Computed values

We ran r2SCAN+rVV10 on the Cu(001)–C(0001) (graphite structure) interface and found that its vertical distance across the interface is 3.36 Å. When TiAl(101) on ScN(001) (rock salt structure) is calculated with r2SCAN+rVV10, the vertical distance across the interface is 1.58 Å. We ran r2SCAN+rVV10 on Pb(111) on ZrO2(111) (baddeleyite structure) and found that its vertical distance across the interface is 2.62 Å. We ran r2SCAN+rVV10 on the Tl(0001)–SnO2(101) (rutile structure) interface and found that its vertical distance across the interface is 2.00 Å. We ran r2SCAN+rVV10 on the Re(0001)–BaF2(111) (fluorite structure) interface and found that its vertical distance across the interface is 2.36 Å. We ran r2SCAN+rVV10 on the Au(111)–HfO2(210) (polar orthorhombic hafnia structure) interface and found that its vertical distance across the interface is 2.16 Å. When the NiAl(110)–MgGa2O4(001) (spinel structure) interface is calculated with r2SCAN+rVV10, the vertical distance across the interface is 2.13 Å. We ran r2SCAN+rVV10 on the Hf(0001)–Ni2Si(210) (Co2Si structure) interface and found that its vertical distance across the interface is 2.00 Å. We ran r2SCAN+rVV10 on the Ni(111)–ZnO(11−20) (wurtzite structure) interface and found that its vertical distance across the interface is 1.89 Å. When the TiN(001)–RuO2(110) (rutile structure) interface is calculated with r2SCAN+rVV10, the vertical distance across the interface is 1.73 Å. We ran r2SCAN+rVV10 on the Hf(0001)–CaCO3(10−14) (calcite structure) interface and found that its vertical distance across the interface is 1.63 Å. We ran r2SCAN+rVV10 on the V(110)–IrSi(011) (MnP structure) interface and found that its vertical distance across the interface is 1.76 Å. We ran r2SCAN+rVV10 on the Pt(111)–Y2SiO5(001) (X2 oxyorthosilicate structure) interface and found that its vertical distance across the interface is 2.20 Å. We ran r2SCAN+rVV10 on the Cr(110)–Sc2Si2O7(110) (thortveitite structure) interface and found that its vertical distance across the interface is 1.79 Å. When Cu(111) on HfO2(001) (tetragonal zirconia structure) is calculated with r2SCAN+rVV10, the vertical distance across the interface is 2.06 Å. When the Ir(111)–LiF(110) (rock salt structure) interface is calculated with r2SCAN+rVV10, the vertical distance across the interface is 2.51 Å.